Simulation summary

Formula	Symmetry	Theory	Result
SrCu2Ge	P63/mmc	DFT-r2SCAN	V_zz(Sr) -5.33 ×10²¹ V/m²; (V_xx − V_yy)/V_zz at the Sr site 0.00; magnitude of the Sr quadrupole coupling constant 39.3 MHz; highest Sr NQR frequency 6.55 MHz; V_zz(Cu) 6.04 ×10²¹ V/m²; (V_xx − V_yy)/V_zz at the Cu site 0.00
monoclinic ordered AgTe₀.₅S₀.₅	Cm, no. 8	r2SCAN+rVV10	V_zz(Ag) -15.6 ×10²¹ V/m²; (V_xx − V_yy)/V_zz at the Ag site 0.21; V_zz(Te) 72.4 ×10²¹ V/m²; (V_xx − V_yy)/V_zz at the Te site 0.17; V_zz(S) 16.0 ×10²¹ V/m²; (V_xx − V_yy)/V_zz at the S site 0.06
tetragonal Au₂Al₂Bi	I4/mmm, no. 139	DFT-r2SCAN	V_zz(Al) 0.15 ×10²¹ V/m²; (V_xx − V_yy)/V_zz at the Al site 0.00; magnitude of the Al quadrupole coupling constant 0.515 MHz; highest Al NQR frequency 0.155 MHz; V_zz(Bi) -11.3 ×10²¹ V/m²; (V_xx − V_yy)/V_zz at the Bi site 0.00
Y2RhIrGa4	Amm2	DFT-r2SCAN	V_zz(Rh) -4.43 ×10²¹ V/m²; (V_xx − V_yy)/V_zz at the Rh site 0.75
hexagonal Cs₃AgPo	P6₃/m, no. 176	r2SCAN+rVV10	V_zz(Po) -7.66 ×10²¹ V/m²; (V_xx − V_yy)/V_zz at the Po site 0.00
rhombohedral BaZnCr₂O₈	R-3, no. 148	DFT-r2SCAN	V_zz(Ba) 1.91 ×10²¹ V/m²; (V_xx − V_yy)/V_zz at the Ba site 0.00; magnitude of the Ba quadrupole coupling constant 10.9 MHz; highest Ba NQR frequency 5.45 MHz; V_zz(Zn) -0.36 ×10²¹ V/m²; (V_xx − V_yy)/V_zz at the Zn site 0.00
orthorhombic Sr₂La₂Cu₃FeO₁₀	Pbam, no. 55	r2SCAN+U	V_zz(Sr) -2.80 ×10²¹ V/m²; (V_xx − V_yy)/V_zz at the Sr site 0.77; magnitude of the Sr quadrupole coupling constant 20.7 MHz; highest Sr NQR frequency 3.28 MHz; V_zz(La) 12.4 ×10²¹ V/m²; (V_xx − V_yy)/V_zz at the La site 0.48
rhombohedral Co₂GeO₄	R-3m, no. 166	r2SCAN+U	V_zz(Ge) -0.108 ×10²¹ V/m²; (V_xx − V_yy)/V_zz at the Ge site 0.68; magnitude of the Ge quadrupole coupling constant 0.510 MHz; highest Ge NQR frequency 0.082 MHz
monoclinic C₄H₁₄Cl₄HgN₂	P2₁/c, no. 14	r2SCAN+rVV10	V_zz(N) 1.36 ×10²¹ V/m²; (V_xx − V_yy)/V_zz at the N site 0.33; magnitude of the N quadrupole coupling constant 0.673 MHz; highest N NQR frequency 0.560 MHz
monoclinic ordered BaPt₃Sn₀.₅Si₀.₅	C2/m, no. 12	DFT-r2SCAN	V_zz(Ba) 4.43 ×10²¹ V/m²; (V_xx − V_yy)/V_zz at the Ba site 0.46; magnitude of the Ba quadrupole coupling constant 25.3 MHz; highest Ba NQR frequency 13.1 MHz; V_zz(Sn) -16.8 ×10²¹ V/m²; (V_xx − V_yy)/V_zz at the Sn site 0.22
triclinic C₂₄H₁₀Cr₂F₄O₁₀P₂	P-1, no. 2	r2SCAN+rVV10	V_zz(Cr) 3.39 ×10²¹ V/m²; (V_xx − V_yy)/V_zz at the Cr site 0.11; magnitude of the Cr quadrupole coupling constant 12.3 MHz; highest Cr NQR frequency 6.16 MHz; V_zz(P) -8.90 ×10²¹ V/m²; (V_xx − V_yy)/V_zz at the P site 0.37
hexagonal Y₃NiPd₂In₃	P-62m, no. 189	DFT-r2SCAN	V_zz(Y) 2.27 ×10²¹ V/m²; (V_xx − V_yy)/V_zz at the Y site 0.34; V_zz(Ni) 3.10 ×10²¹ V/m²; (V_xx − V_yy)/V_zz at the Ni site 0.00; magnitude of the Ni quadrupole coupling constant 12.1 MHz; highest Ni NQR frequency 6.07 MHz
orthorhombic Zr₅Ir₆Zn	Immm, no. 71	DFT-r2SCAN	V_zz(Zn) -0.76 ×10²¹ V/m²; (V_xx − V_yy)/V_zz at the Zn site 0.31; magnitude of the Zn quadrupole coupling constant 2.23 MHz; highest Zn NQR frequency 0.657 MHz
hexagonal Y₄CuC₂S	P-6m2, no. 187	DFT-r2SCAN	V_zz(S) 1.85 ×10²¹ V/m²; (V_xx − V_yy)/V_zz at the S site 0.00; magnitude of the S quadrupole coupling constant 3.10 MHz; highest S NQR frequency 1.55 MHz
tetragonal Pd₆ZnSb	P4/mmm, no. 123	DFT-r2SCAN	V_zz(Zn) 0.57 ×10²¹ V/m²; (V_xx − V_yy)/V_zz at the Zn site 0.00; magnitude of the Zn quadrupole coupling constant 1.68 MHz; highest Zn NQR frequency 0.503 MHz; V_zz(Sb) 1.42 ×10²¹ V/m²; (V_xx − V_yy)/V_zz at the Sb site 0.00
CuZr2Se4	Fd-3m	DFT-r2SCAN	V_zz(Cu) 0.00 ×10²¹ V/m²; V_zz(Zr) 2.38 ×10²¹ V/m²; (V_xx − V_yy)/V_zz at the Zr site 0.00; magnitude of the Zr quadrupole coupling constant 10.1 MHz; highest Zr NQR frequency 3.03 MHz; V_zz(Se) 5.00 ×10²¹ V/m²
monoclinic C₉H₄N₃OSTl	P2₁/c, no. 14	r2SCAN+rVV10	V_zz(S) 16.8 ×10²¹ V/m²; (V_xx − V_yy)/V_zz at the S site 0.84; magnitude of the S quadrupole coupling constant 28.2 MHz; highest S NQR frequency 15.7 MHz
Rb2HgZr3O8	R3m	DFT-r2SCAN	V_zz(Zr) 12.2 ×10²¹ V/m²; (V_xx − V_yy)/V_zz at the Zr site 0.53; magnitude of the Zr quadrupole coupling constant 52.1 MHz; highest Zr NQR frequency 14.9 MHz
orthorhombic FrAuPuSe₃	Cmcm, no. 63	r2SCAN+rVV10	V_zz(Fr) 15.8 ×10²¹ V/m²; (V_xx − V_yy)/V_zz at the Fr site 0.51
cubic TiFe₄Ga	F-43m, no. 216	DFT-r2SCAN	V_zz(Ti) 0.00 ×10²¹ V/m²; V_zz(Fe) -8.66 ×10²¹ V/m²; (V_xx − V_yy)/V_zz at the Fe site 0.00; V_zz(Ga) 0.00 ×10²¹ V/m²
monoclinic Rb₂CaPaTe₄	P2/m, no. 10	r2SCAN+rVV10	V_zz(Ca) 0.58 ×10²¹ V/m²; (V_xx − V_yy)/V_zz at the Ca site 0.10; magnitude of the Ca quadrupole coupling constant 0.574 MHz; highest Ca NQR frequency 0.123 MHz
tridymite-type AlPO₄	P6₃mc, no. 186	DFT-r2SCAN	V_zz(Al) 0.02 ×10²¹ V/m²; (V_xx − V_yy)/V_zz at the Al site 0.00; magnitude of the Al quadrupole coupling constant 0.071 MHz; highest Al NQR frequency 0.021 MHz; V_zz(P) 0.00 ×10²¹ V/m²
HgCrO4	P21/c	DFT-r2SCAN	V_zz(Cr) 2.23 ×10²¹ V/m²; (V_xx − V_yy)/V_zz at the Cr site 0.49; magnitude of the Cr quadrupole coupling constant 8.09 MHz; highest Cr NQR frequency 4.21 MHz
tetragonal La₅AsTe₄	I4/mmm, no. 139	r2SCAN+rVV10	V_zz(As) -4.91 ×10²¹ V/m²; (V_xx − V_yy)/V_zz at the As site 0.00; magnitude of the As quadrupole coupling constant 36.9 MHz; highest As NQR frequency 18.5 MHz